With hybrid DFT (HSE06), we obtain for W8Sn5O22 (P6_3/m) a computed energy gap of 2.4 eV. Calculations on SnAuBa(110) surface (Imm2) with r2SCAN+rVV10 yield a surface formation energy of 0.8 J/m².